[RPBE ΔSCF on r2SCAN+rVV10 geometries] bare Mo(110), I atom (bonded to 3 Mo of the surface) of reacted EtI (split into C2H5 (on Mo) and I (on Mo)), coverage 0.89 per nm² (remark: not checked against measurements; other products may be lower): core-level I 3d5/2 binding-energy shift (relative to I bonded to C in gaseous EtI, after adding the adsorbate-free surface's work function) = -1.70 eV
[RPBE ΔSCF on r2SCAN+rVV10 geometries] CoSi2(111) without adsorbates, its outer trilayer consisting of one Co plane between two Si planes, I atom (bonded to Si) of intact adsorbed SiH2I2, θ = 0.91 nm⁻² (remark: not checked against measurements; at best metastable, as a reacted form is lower): I 3d5/2 BE shift (after adding the work function of the surface without adsorbates, reference: I attached to Si in SiH2I2 vapor) = -1.17 eV
[r2SCAN ΔSCF on r2SCAN+rVV10 geometries] Ru(0001), with a quarter layer of O in hcp hollows (2×2), I atom (bonded to Si, and to Ru of the surface) of intact adsorbed SiH2I2, coverage 0.99 per nm² (remark: not checked against measurements; at best metastable, as a reacted form is lower): I 3d5/2 BE shift (after adding the work function of the surface without adsorbates, reference: I attached to Si in SiH2I2 vapor) = -2.08 eV, initial-state contribution to the iodine 3d5/2 chemical shift from iodine bonded to silicon in SiH2I2 vapour, corrected by adding the adsorbate-free substrate's work function = 0.72 eV, final-state component ΔE_final of the I 3d5/2 shift from I bonded to Si in SiH2I2 gas, after addition of the work function of the surface without adsorbate = -2.80 eV
[PBEsol ΔSCF on r2SCAN+rVV10 geometries] a-Al2O3 (7.2 OH/nm²), I atom (bonded to Si; accepting an H bond from O) of intact adsorbed SiH2I2, θ = 0.90 nm⁻² (remark: not checked against measurements; one small patch, and a learned potential made the glass; the surface is metastable, as it has a lower form; partly dissociated, with a bond stretched by over 18%; a bond of the surface opens): EB(I 3d5/2) − EB(I 3d5/2, I bonded to Si in SiH2I2 gas) = -1.22 eV